1. hexagonal As₂Cs₂CuK₃ in #194: r²SCAN+rVV10 E_above_hull 10 meV per atom, crystal binding energy relative to isolated atoms 2.28 eV/atom, ρ 3.44 g/cm³
2. monoclinic mercury(II) molybdate in #15: r²SCAN elastic stiffness C46 -10.7 GPa
3. tetragonal AuGe₂LaMn in #119: r²SCAN reflectance at 450 nm 51 %, reflectance at 550 nm 50 %, reflectance at 633 nm 45 %, reflectance at 650 nm 45 %
4. Ca3Pd2P4 in C2/m: r²SCAN mean net atomic charge of Ca from Bader analysis 1.44 e, mean net atomic charge of Pd from Bader analysis -0.63 e, mean net atomic charge of P from Bader analysis -0.76 e